{"compound": "polar orthorhombic hafnium(IV) oxide", "space_group": "Pca21", "system": "complex of Ti incorporated on the Hf sublattice and Sc incorporated on the Hf sublattice (TiHf–ScHf), charge 0, spin 1/2, about C1 symmetry, nucleus: O with 1 Ti at 2.03 Å, 1 Hf at 2.30 Å and 1 Sc at 2.38 Å, with the most spin", "method": "HSE06", "remark": "a lower, rearranged state exists; the electron may be partly the host's own", "principal ¹⁷O hyperfine value (smallest in size) [MHz]": 74.2, "principal ¹⁷O hyperfine value (middle in size) [MHz]": 75.2, "principal ¹⁷O hyperfine value (largest in size) [MHz]": -298, "core-polarization part of the isotropic ¹⁷O hyperfine coupling [MHz]": 108}